Calculations on tetragonal SrMgSn<sub>2</sub>Al (I-4m2) with r2SCAN meta-GGA yield a density of 4.609 g/cm³, a mean distance to the nearest neighbour of 3.002 Å, a lattice constant a of 4.535 Å, a lattice constant c of 13.19 Å and a mean distance from the Sn site to its 5 nearest neighbours of 2.910 Å.